At the SevenNet-l3i5 (machine-learned potential) level, Y3Sc2In2N7 in I4/mmm (remark: doubtful: the cell is unstable against strain in DFT) shows an elastic stiffness constant C44 of 97.58 GPa, a Poisson's ratio from the Hill-averaged bulk and shear moduli of 0.249, a polycrystalline longitudinal elastic wave velocity vl of 6.942 km s⁻¹, a transverse acoustic velocity vT in polycrystalline form of 4.015 km s⁻¹ and an elastic Debye temperature θD of 557.2 K.
At the rVV10 level, HfZrTi2S8 in P3m1 (-1% uniaxial strain along [11-20]) shows a strain energy of 0.862 meV/atom and an applied uniaxial stress (σ > 0 for tension) of -1.310 GPa.
According to r2SCAN, NaGeAs in No. 186 has an orientationally averaged effective hole mass (harmonic average) of 0.354 m0.
According to HSE06, SbRh₃ in No. 221 (+1.2% biaxial strain parallel to (001)) has a lowest zone-center optical phonon frequency (negative if imaginary) of 114.9 cm^-1.
At the r2SCAN level, Al₃SbTe₂ in No. 71 shows a D_calc of 5.203 g/cc, a mean distance to the closest neighbouring atom of 2.861 Å, a lattice constant a of 4.117 Å, a unit-cell edge length b of 5.772 Å, a c-axis length of 12.30 Å and a ⟨d⟩ from the Al site to its 6 NNs of 2.900 Å.
At the PET-MAD-S 1.6 (machine-learned potential) level, Ga₂Al₂P₃Sb in No. 38 shows an elastic Debye temperature θD of 380.2 K.
According to HSE06, AgFe₂IO₆ in No. 146 has a calculated lowest direct bandgap of 3.337 eV and a max. atomic spin moment ms of 4.062 μ_B.
At the B1WC level, Si₆GeC₅ in No. 157 shows a calculated electronic band gap of 2.36 eV.
According to HSE06, Ca₃SeC₃ in No. 65 has a mean atomic volume of 21.1 Å³ per atom.
At the PBEsol+DMFT level, RhCuTe₄ in No. 10 (under 2 GPa pressure) shows a calculated electronic band gap of 0.00 eV.
According to optB88-vdW, ordered PbSi₀.₂₅Ge₀.₇₅ in No. 156 (-2.25% biaxial strain parallel to (101̄0)) has a calculated electronic band gap of 0.00 eV.
At the LDA level, ScCu₂Au₂Sn in No. 44 shows a mean atomic volume of 16.4 Å³ per atom.
According to BEEF-vdW, alpha-ThSi2-type LaSi2 in I41/amd has a mean atomic volume of 21.7 Å³ per atom.
At the HSE06 level, ordered In₀.₈Ga₀.₂N in No. 160 shows a conduction-band effective mass of 0.07 m0.
According to LDA, K₃Ag₃P₂ in No. 166 has an E_form of -0.36 eV atom⁻¹.
According to HSE06+D3(BJ), SO₂ in No. 15 (remark: doubtful: it relaxed to a cell whose proportions differ from the given one's by over 8%) has a calculated lowest direct bandgap of 4.471 eV.
At the r2SCAN level, Ge₂BiSbS₅ in No. 8 (fixed Ge₂BiSbSe₅ cell) (remark: without LO-TO splitting) shows a maximum zone-center phonon frequency (no LO-TO splitting) of 328 cm^-1.
At the CHGNet 0.3.0 (machine-learned potential) level, Au2S in Pn-3m (+0.8% uniaxial strain along [111]) shows a strain energy of 0.012 meV/atom and an applied uniaxial stress (σ > 0 for tension) of -0.053 GPa.
According to r2SCAN, Ba₂LaTaO₆ in No. 148 (-3% biaxial strain parallel to (0001)) has a calculated lowest direct bandgap of 4.317 eV.
According to mBEEF, ScPtPdIn in No. 216 ((111) biaxial strain, ε∥ = -3.6%, ε⊥ = 0) has a calculated electronic band gap of 0.00 eV.
According to rigid-ion Morse (force field), ZrSnO₄ in No. 65 (under 8 GPa pressure) has a lowest zone-center optical phonon frequency (negative if imaginary) of 128.5 cm^-1.
At the PBEsol level, Nb3AlC in Pm-3m shows an incompressibility of 201 GPa.
At the PBEsol level, ScAuZnAl in No. 216 shows an electronic density of states near the Fermi level (within about 0.2 eV) of 0.296 states/eV per atom, a mean Fermi speed of 8.037 10⁵ m/s, a G_VRH of 35.28 GPa, a Young's modulus E in the Hill approximation of 95.86 GPa, an elastic stiffness constant C11 of 134.8 GPa and an elastic stiffness constant C12 of 102.2 GPa.
At the LDA (VWN) level, InGaSSe in No. 160 shows a conduction-band effective mass of 0.13 m0.